Calculated properties

Crystal; Symmetry; System; Theory; Remark; Result
reaction IrF* → Ir* + F* on Ir(211) precovered with 7.3 CO per nm²; -; 1.09 nm² cell; optB88-vdW//rev-vdW-DF2; "the same calculation in rev-vdW-DF2 missed its lab check on clean surfaces' barriers; the layer rearranges into a higher form than its reference, and a lower one may exist; the layer has a lower arrangement that the search missed"; activation barrier relative to the adsorbed reactant 0.82 eV
gas-phase reaction AsH2(OiPr) → AsH + iPrOH; -; -; transition-state theory on PBE0-D3(BJ); "not checked against measurements; the products need a change of spin"; "log10 of the first-order rate coefficient at the high-pressure limit, in s⁻¹, at 200 °C -9.2; log10 of the first-order rate coefficient at the high-pressure limit, in s⁻¹, at 300 °C -5.3; log10 of the first-order rate coefficient at the high-pressure limit, in s⁻¹, at 400 °C -2.5"
methylated amorphous SiO2 (a model of SiOCH), with 2.8 Si-CH3 and 1.4 OH per nm², carrying the product of O-H* + MoCl5 → O-MoCl4* + HCl; -; H2 adsorbed, 1.45 nm² cell; transition-state theory on rev-vdW-DF2//r²SCAN+rVV10; "not checked against measurements; one patch of a glass that a learned potential made; the reference surface relaxed to a lower form; the slab may have a lower form"; "log10 of the first-order rate constant for molecular desorption in s⁻¹ at 150 °C 12.4; log10 of the first-order rate constant for molecular desorption in s⁻¹ at 250 °C 12.3; log10 of the first-order rate constant for molecular desorption in s⁻¹ at 350 °C 12.2; log10 of the first-order rate constant for molecular desorption in s⁻¹ at 450 °C 12.1"
reaction CH3OH* → CH3* + OH* on Ru(0001) precovered with 1.3 (EtCp) per nm²; -; 1.59 nm² cell; RPBE//rev-vdW-DF2; "only an estimate, as no saddle converged; the clean surface's cell may differ in width"; ΔE_TS relative to the clean surface (gas-phase reference for both) -0.01 eV
cubic In3Mg; Pm-3m; r2SCAN structure; r²SCAN + SOC; -; ρλ at constant λ 9.81 ×10⁻¹⁶ Ω m²
reduced-density amorphous InGaZnO4 (ρ = 5.24 g cm⁻³); -; "H atom (neighbours Zn at 1.79 Å (which has 3 O), In at 1.86 Å (5 O); nearest O at 2.60 and 2.64 Å) at interstitial H (charge -1; as H on metal; nearest metals Zn at 1.8 Å, In at 1.9 Å, In at 2.8 Å, Ga at 2.8 Å and In at 3.1 Å)"; HSE06 on r²SCAN geometries; "such values missed their lab check, which had only other elements; a learned potential made the glass; usually not the lowest form at this charge"; "electric quadrupole coupling constant C_Q of the ²H nucleus 0.055 MHz; EFG asymmetry parameter η 0.20"
amorphous HfO2 bearing 6.7 OH groups per square nanometer; -; "Al atom (in C4H10Al; bonded to 2 C, and to 2 O of the surface) of the adsorbed product of the step O-H* + AlEt3 → O-AlEt2* + C2H6, coverage 0.84 per nm²"; HSE06 ΔSCF on r²SCAN+rVV10 geometries; "its lab check passed, but had no case like this; one small patch, and a learned potential made the glass; its calibration, in a metal, may not carry over; the product may have lower forms"; Al 2p3/2 core-electron binding energy (CEBE) from the adsorbate-free substrate's vacuum level on a scale anchored to one measured line 76.99 eV
removal of OH from gaseous WCl5(OH) to leave WCl5; -; -; PBE0-D3(BJ)//ωB97X-D3(BJ); not checked against measurements; dissociation energy at 0 K 2.83 eV